DFT results

Compound; Symmetry; System; Functional; Remark; Surface energy γ [J/m²]
Al₃As₂InSb₂; R3m, no. 160; (112̄0) surface, 10.6 Å thick film; r2SCAN; -; 0.62
Au₂Pt₇; P3̄1m, no. 162; (0001) surface, 13.7 Å thick film; HSE06; doubtful: it includes the strain energy of another functional's geometry; 1.49
Y2Pt; Pnma; (001) surface, 17.4 Å film; PBEsol; -; 1.09
AgZnVO4; I-4; (100) surface, 12.6 Å film; HISS; doubtful: it includes the strain energy of another functional's geometry; 0.47
alpha-NaO₃V; -; (110) surface, 13.8 Å thick film; r2SCAN; -; 0.35
AsLa₂P; P4/mmm, no. 123; (110) surface, 6.0 Å thick film; r2SCAN; -; 0.63
AgAl₅Ni₄; P4/mmm, no. 123; (110) surface, 4.1 Å thick film; BEEF-vdW; doubtful: it includes the strain energy of another functional's geometry; 1.49
GaN₂NiTi₄; P6̄m2, no. 187; (112̄0) surface, 5.9 Å thick film; LDA; doubtful: it includes the strain energy of another functional's geometry; 2.35
α-Cl₄Th; -; (101) surface, 11.5 Å thick film; r²SCAN+SOC; -; 0.14
CaNbO₃; R3c, no. 161; (112̄0) surface, 5.6 Å thick film; r²SCAN+D3(BJ)-ATM; -; 1.44
Hf2TlC; P63/mmc; (10-10) surface, 14.3 Å film; r2SCAN; -; 2.42
LuNbO₄; C2/m, no. 12; (110) surface, 11.3 Å thick film; CHGNet 0.3.0+D3(BJ) (machine-learned potential); -; 0.74